Task: estimate the DFT-r2SCAN result for beta-MoSi2 (+1.6% biaxial strain in the (10-10) plane).
Answer: strain-induced change in total energy 10.57 meV atom⁻¹ and average in-plane normal stress (+ tensile, − compressive) 7.870 GPa

Task: estimate the r2SCAN+D3(BJ) result for TiSn2NbSe3S5 (space group Pm).
Answer: mass density 4.681 g cm⁻³, mean nearest-neighbor separation 2.504 Å, a-axis lattice constant 5.950 Å, lattice constant b 3.579 Å, lattice constant c 12.92 Å and β (conventional cell) 90.59 °

Q: What does RPA@r2SCAN give for fluorite-type SrCl2 (space group Fm-3m)?
A: The formation energy is -2.86 eV atom⁻¹.
When it is measured, the formation enthalpy is -828.9 kJ/mol, or -2.864 eV/atom (cubic, 298 K).

Q: What does DFT-r2SCAN give for Cd5S4Se (space group R3m) (-0.5% biaxial strain in the (0001) plane)?
A: The out-of-plane strain normal to (0001) is 0.462 %.